Computed values

Rb3TlF6 (Fm-3m) by HSE06 -> calculated direct gap E_g^dir 6.01 eV
CaIn2N2 (P6_3/mmc) by r²SCAN -> density ρ 6.08 g/cm^3, cohesive energy E_c 3.87 eV/atom
Tl2CuTaSe4 (Fddd) by PBE -> magnetic moment 0.0 μB per atom
Cs2NaAsI6 (Fm-3m) by r2SCAN+rVV10 -> cell volume per atom 42 Å³/atom